{"formula": "ordered GeS0.375Se0.375Te0.25", "sg": "Cm", "case": "Ga atom occupying a Ge lattice site (GaGe) (site 2 of 6), 1/16 substitution", "xc": "r2SCAN+rVV10", "calculated maximum gap around the Fermi energy [eV]": 0.827, "calculated E_LUMO − E_HOMO [eV]": 0.000}
{"formula": "Sr2GeO4", "sg": "Ama2", "case": "Ba atom occupying a Sr lattice site (BaSr) (15-fold site), 1/8 substitution", "xc": "GGA-PBEsol", "calculated maximum gap around the Fermi energy [eV]": 3.298, "calculated E_LUMO − E_HOMO [eV]": 3.298}
{"formula": "Zr3Lu4O12", "sg": "P-1", "case": "vanadium atom occupying a Zr lattice site (site 2 of 2), 1/6 substitution", "xc": "HSE", "remark": "doubtful", "calculated maximum gap around the Fermi energy [eV]": 3.140}
{"formula": "anticotunnite Li2O", "case": "P atom occupying an O lattice site (PO), x_P = 12.5%", "measured": "undoped Li2O (Fm-3m): band gap 8.0 eV (single crystal)", "xc": "HSE", "calculated maximum gap around the Fermi energy [eV]": 1.913, "calculated E_LUMO − E_HOMO [eV]": 0.717, "total spin moment per cell [μ_B]": 1, "largest local spin magnetic moment μ_spin [μ_B]": 0.326}
{"formula": "V2CaO6", "sg": "C2/m", "case": "W atom occupying a vanadium lattice site (W_V), 1/6 substitution", "xc": "r²SCAN", "calculated maximum gap around the Fermi energy [eV]": 3.031, "calculated E_LUMO − E_HOMO [eV]": 0.030}
{"formula": "Zn3S2Se", "sg": "Cmc21", "case": "In atom occupying a Zn lattice site (InZn) (site 3 of 3), x_In = 16.7%", "xc": "r²SCAN", "remark": "doubtful: the moment doesn't fit the electron count, so bands are partly filled on this k-mesh", "calculated maximum gap around the Fermi energy [eV]": 1.206, "calculated E_LUMO − E_HOMO [eV]": 0.000}
{"formula": "ZnCd5Se5Te", "sg": "Pmm2", "xc": "HSE", "calculated maximum gap around the Fermi energy [eV]": 1.317, "calculated E_LUMO − E_HOMO [eV]": 1.317}
{"formula": "thortveitite-type In2Si2O7", "xc": "DD-RSH-CAM", "calculated maximum gap around the Fermi energy [eV]": 6.637, "calculated E_LUMO − E_HOMO [eV]": 6.637}